[PBEsol ΔSCF on r2SCAN+rVV10 geometries] hydroxylated monoclinic ZrO2(-111), with 4.5 bridging OH per nm², surface Zr atom (bonded to 6 O, and to F of the adsorbate; 1.6 Å below the adsorbate-free surface's top heavy atom) beside intact adsorbed XeF2, coverage 0.75 per nm² (remark: its lab check passed, but had no case like this; at best metastable, as a reacted form is lower; less sure for a transition metal in a compound): Zr 3d5/2 relative binding energy (substrate line set to zero) = -0.13 eV